Calculations on a surface Hf atom (bonded to 4 O, and to 2 O of the adsorbate; 0.9 Å below the adsorbate-free surface's top heavy atom) beside intact adsorbed RuO4 on bare monoclinic HfO2(001) (coverage 0.95 per nm²) with PBEsol ΔSCF on r2SCAN+rVV10 geometries (remark: its lab check passed, but had no case like this; the surface is metastable, as it has a lower form; its calibration, in a metal, may not carry over; a bond of the surface opens; less sure for a transition metal in a compound) yield a core-level Hf 4f7/2 binding energy (from the vacuum level of the adsorbate-free surface, calibrated to one measured line) of 21.71 eV.